Simulation summary

| Compound | Space group | Method | Transverse acoustic velocity vT in polycrystalline form [km s⁻¹] | Debye temperature derived from elastic moduli [K] |
|---|---|---|---|---|
| In2Ga2PSbN2 | Pm, No. 6 | PBEsol | 2.348 | 293.7 |
| Rh3NiGa2 | P-3m1, No. 164 | HSE06 | 3.105 | 435.9 |
| Sc5In3N8 | Immm | PBEsol | 4.604 | 669.1 |
| GaB2As2Sb | P3m1, No. 156 | HSE06 | 3.708 | 464.4 |
| Al2HF5 | C2, No. 5 | PBEsol | 4.384 | 640.9 |
| MgZn3Ge2O8 | R-3m | SevenNet-l3i5 (machine-learned potential) | 3.515 | 531.6 |
| ZnCd3Hg2Se4Te2 | Cm, No. 8 | MACE-MPA-0 (machine-learned potential) | 1.535 | 162.8 |
| Ba6Se3Te2S | C2/m | MACE-MPA-0 (machine-learned potential) | 2.117 | 206.5 |